Calculated properties

Ga3N2P (P3m1); PBEsol; E_f -0.33 eV per atom
ordered RbCsSe1.5S1.5 (Cm, #8); PBE+D3(BJ); E_f -0.90 eV per atom
titanium molybdenum nitride Ti4MoN5 (R-3m, #166); PET-OMat-S (machine-learned potential); E_f -1.47 eV per atom
InGa2As2Bi (P3m1, #156); LDA (remark: doubtful: it includes the strain energy of another functional's geometry); E_f -0.13 eV per atom